First-principles data

amorphous SiO2 with 4.1 OH per nm², band of the O-C stretch of CH3 bonded to O (mixed with the antisymmetric Si-O stretch of O bonded to two Si; the lower in wavenumber of 2 such; one mode per cell) at the reacting site after the step O-H* + SiPh(OMe)3 → O-SiPh(OMe)2* + MeOH, 1.5 nm² cell / PBEsol (remark: such values missed their lab check in r2SCAN+rVV10; one small patch, and a learned potential made the glass; the product may have lower forms) / vibrational frequency in the harmonic approximation: 1050 cm⁻¹
otherwise adsorbate-free Si(001)(2×1), band of the Ge-H stretch of GeH bonded to three Si (one mode per cell) at the reacting site before the step Cl* + H* → HCl(g) (at neighbouring atoms of two dimers in one row (Si-Cl and Ge-H)), cell covering 2.4 square nanometres / rev-vdW-DF2 / vibrational frequency in the harmonic approximation: 2002 cm⁻¹